FeNiPt<sub>2</sub> (I-4m2) / r²SCAN+rVV10 / formation energy -0.23 eV atom⁻¹
D022 VAl3 (I4/mmm), Sc substituting for Al (site 1 of 2), 1 in 27 / hybrid DFT (HSE06) (remark: doubtful: the average over energy may be far from the value at the Fermi level itself, and can even change the other way) / density of electronic states g(E) within roughly 0.4 eV on either side of the Fermi level 0.189 states/eV per atom
Pd2Ni3PtSi4 (Amm2) / DFT (PBEsol) / bulk modulus 206 GPa
CuInMg<sub>4</sub> (C2/c), Zn<sub>Mg</sub> (13-fold site), substituted fraction x = 1/16 / DFT (r2SCAN) / density of electronic states g(E) within roughly 0.4 eV on either side of the Fermi level 0.343 states/eV per atom
InSe<sub>2</sub>Y (R3m), neutral O<sub>i</sub>, 28-atom simulation cell, with respect to the elemental phases / DFT (PBEsol) / defect formation enthalpy ΔH<sub>f</sub> -2.30 eV
Rb2MgCl2Br2 (I4/mmm) / HSEsol / computed energy gap 5.41 eV
B1 AgBr, neutral V<sub>Ag</sub>, Br-rich environment, 32 atoms per supercell / PET-OMat-S (machine-learned potential) / defect formation enthalpy ΔH<sub>f</sub> -0.86 eV
Al<sub>2</sub>GeO<sub>9</sub>Ti<sub>2</sub> (C2/m), S<sub>O</sub> (site 3 of 7), substituted fraction x = 1/18 / hybrid DFT (HSE06) / substitution energy E<sub>sub</sub> 2.80 eV